Calculated properties

| Formula | System | Theory | Remark | Electron affinity χ [eV] |
|---|---|---|---|---|
| molybdenum diselenide (MoSe₂) | 2D sheet, both in-plane lattice constants changed by +1.5% | HSE06 | - | 4.08 |
| WSSe | sheet | r²SCAN | doubtful | 4.22 |